DFT results

## cubic Ta-Cu compound TaCu (Pm-3m)
PBEsol results
remark: doubtful: it includes the strain energy of another functional's geometry
energy per atom referenced to the P63/mmc structure: -408.7 meV/atom

## tetragonal copper selenide CuSe (P4/nmm)
LDA results
remark: doubtful: it includes the strain energy of another functional's geometry
energy per atom referenced to the P63/mmc structure: 10.95 meV/atom

## orthorhombic barium hydride BaH2 (Pnma)
PBEsol results
energy per atom referenced to the P63/mmc structure: -8.69 meV/atom

## rhombohedral graphite (C) (R-3m), started as R-3m (form 2)
CHGNet 0.3.0 (machine-learned potential) results
remark: doubtful: it includes the strain energy of another functional's geometry
energy per atom referenced to the P63/mmc structure: -1.35 meV/atom

## cubic sodium sulfide NaS (Fm-3m)
PBE results
remark: doubtful: it includes the strain energy of another functional's geometry
energy per atom referenced to the P63/mmc structure: 548.7 meV/atom

## cubic copper sulfide CuS (F-43m)
r2SCAN results
remark: doubtful: it includes the strain energy of another functional's geometry
energy per atom referenced to the P63/mmc structure: 15.44 meV/atom

## rhombohedral indium telluride InTe (R3m)
LDA results
energy per atom referenced to the P63/mmc structure: -2.85 meV/atom

## NaCl-type GaTe
r2SCAN results
remark: doubtful: it includes the strain energy of another functional's geometry
energy per atom referenced to the P63/mmc structure: 200.3 meV/atom

## cubic ZrBaO3, input structure in space group P4mm
BLYP results
remark: doubtful: it includes the strain energy of another functional's geometry
energy per atom referenced to the P63/mmc structure: -50.25 meV/atom

## BN (P63/mmc), started as NiAs type
r2SCAN results
remark: doubtful: it includes the strain energy of another functional's geometry
energy per atom referenced to the P63/mmc structure: 1967 meV/atom

## hexagonal GeC (P-6m2)
LDA results
remark: doubtful: it includes the strain energy of another functional's geometry
energy per atom referenced to the P63/mmc structure: 651.9 meV/atom

## hexagonal hafnium nitride HfN (P6_3mc)
TPSS results
remark: doubtful: it includes the strain energy of another functional's geometry
energy per atom referenced to the P63/mmc structure: 481.2 meV/atom

## monoclinic Mg (C2/m)
TPSS results
remark: doubtful: it includes the strain energy of another functional's geometry
energy per atom referenced to the P63/mmc structure: -7.36 meV/atom

## Ag (Fm-3m)
revPBE results
remark: doubtful: it includes the strain energy of another functional's geometry
energy per atom referenced to the P63/mmc structure: 1.76 meV/atom

## body-centered cubic Sn
MACE-MPA-0 (machine-learned potential) results
energy per atom referenced to the P63/mmc structure: 80.75 meV/atom

## antifluorite Na2O
r2SCAN results
energy per atom referenced to the P63/mmc structure: -148.9 meV/atom